{"formula": "LaScSiO", "sg": "P4/nmm", "xc": "r²SCAN", "density [g/cm³]": 4.35, "energy above competing phases [meV/atom]": 248, "cohesive energy [eV/atom]": 5.71}
{"formula": "rocksalt LiH", "xc": "r²SCAN+rVV10", "density [g/cm³]": 0.83, "energy above competing phases [meV/atom]": -128, "cohesive energy [eV/atom]": 2.46, "experiment": "density 0.77 g/cm³ (293 K, approximate), cohesive energy 467.56 kJ/mol (298 K)"}
{"formula": "Ta3Ru2", "sg": "Cmmm", "case": "no spin", "xc": "r²SCAN", "density [g/cm³]": 15.36, "cohesive energy [eV/atom]": 7.63, "states at Fermi level [per eV per atom]": 0.731}
{"formula": "TlSbAsO6", "sg": "P312", "xc": "r²SCAN+rVV10", "density [g/cm³]": 7.03, "energy above competing phases [meV/atom]": 60, "cohesive energy [eV/atom]": 4.12, "states at Fermi level [per eV per atom]": 0.24}
{"formula": "IrCuSb", "sg": "P63/mmc", "xc": "r²SCAN+rVV10", "density [g/cm³]": 13.34, "energy above competing phases [meV/atom]": 513, "cohesive energy [eV/atom]": 4.50, "states at Fermi level [per eV per atom]": 0.55}
{"formula": "tetragonal BaO2", "sg": "I4/mmm", "xc": "rev-vdW-DF2", "density [g/cm³]": 5.69, "energy above competing phases [meV/atom]": -177, "experiment": "density 5.43 g/cm³ (tetragonal)"}
{"formula": "MgCuSi", "sg": "P63/mmc", "xc": "r²SCAN", "density [g/cm³]": 4.17, "energy above competing phases [meV/atom]": 106, "cohesive energy [eV/atom]": 3.51, "states at Fermi level [per eV per atom]": 0.29}
{"formula": "CsHg2AlTe4", "sg": "P3121", "xc": "r²SCAN", "density [g/cm³]": 5.68, "energy above competing phases [meV/atom]": 23, "cohesive energy [eV/atom]": 2.37}
{"formula": "NaLi2Ga", "sg": "Fm-3m", "xc": "r²SCAN", "density [g/cm³]": 2.32, "energy above competing phases [meV/atom]": 140, "cohesive energy [eV/atom]": 1.87, "states at Fermi level [per eV per atom]": 0.46}
{"formula": "Fe3Ge", "sg": "Pm-3m", "xc": "r²SCAN", "density [g/cm³]": 8.11, "energy above competing phases [meV/atom]": -18, "states at Fermi level [per eV per atom]": 0.35}
{"formula": "BeI2", "sg": "Pna21", "xc": "r²SCAN", "density [g/cm³]": 2.18, "energy above competing phases [meV/atom]": 16, "cohesive energy [eV/atom]": 2.76, "experiment": "BeI2 (phase not stated): density 4.33 g/cm³ (printed as specific gravity), cohesive energy 179.9 kcal/mol"}
{"formula": "Rb6PdGe4Cl24", "sg": "C2/m", "xc": "r²SCAN+rVV10", "density [g/cm³]": 2.92, "cohesive energy [eV/atom]": 3.15}
{"formula": "CoAsTe", "sg": "P213", "xc": "r²SCAN+rVV10", "density [g/cm³]": 8.18, "energy above competing phases [meV/atom]": 30, "cohesive energy [eV/atom]": 3.74}
{"formula": "TiSnF6", "sg": "C2", "xc": "r²SCAN", "density [g/cm³]": 3.94, "cohesive energy [eV/atom]": 4.85}
{"formula": "NiO2", "sg": "Pbcn", "xc": "r²SCAN", "density [g/cm³]": 5.90, "cohesive energy [eV/atom]": 4.23, "states at Fermi level [per eV per atom]": 0.216}
{"formula": "CsKZn2As2", "sg": "P-3m1", "xc": "r²SCAN+rVV10", "density [g/cm³]": 4.50, "energy above competing phases [meV/atom]": 2, "cohesive energy [eV/atom]": 2.45}
{"formula": "AuBS2", "sg": "I-42d", "xc": "r²SCAN", "density [g/cm³]": 7.05, "energy above competing phases [meV/atom]": 225, "cohesive energy [eV/atom]": 4.01}
{"formula": "LiCu2S2", "sg": "I-42d", "xc": "r²SCAN", "density [g/cm³]": 4.28, "energy above competing phases [meV/atom]": 28, "cohesive energy [eV/atom]": 3.67, "states at Fermi level [per eV per atom]": 0.50}
{"formula": "HfSiO4", "sg": "I41/amd", "xc": "r²SCAN", "density [g/cm³]": 6.97, "energy above competing phases [meV/atom]": -41, "cohesive energy [eV/atom]": 7.19, "experiment": "density 6.95 g/cm³ (zircon type (hafnon), synthetic)"}
{"formula": "Ba6Ni5O15", "sg": "R32", "xc": "r²SCAN+U", "density [g/cm³]": 6.21, "energy above competing phases [meV/atom]": -4}
{"formula": "HgPtSe", "sg": "F-43m", "xc": "r²SCAN+rVV10", "density [g/cm³]": 12.45, "energy above competing phases [meV/atom]": 429, "cohesive energy [eV/atom]": 3.08, "states at Fermi level [per eV per atom]": 0.56}
{"formula": "AgCd2Te2I", "sg": "Cmc21", "xc": "r²SCAN", "density [g/cm³]": 5.58, "energy above competing phases [meV/atom]": 15, "cohesive energy [eV/atom]": 2.28}
{"formula": "SbO2", "sg": "P42/mnm", "xc": "r²SCAN", "density [g/cm³]": 6.27, "energy above competing phases [meV/atom]": 284, "cohesive energy [eV/atom]": 3.92, "states at Fermi level [per eV per atom]": 0.30, "experiment": "SbO2 (cervantite, Pna21): density 6.64 g/cm³ (synthetic); SbO2 (phase not stated): cohesive energy 4.1853 eV per atom (0 K)"}
{"formula": "La2HfTiO7", "sg": "Ima2", "xc": "r²SCAN", "density [g/cm³]": 6.84, "energy above competing phases [meV/atom]": 32, "cohesive energy [eV/atom]": 7.24}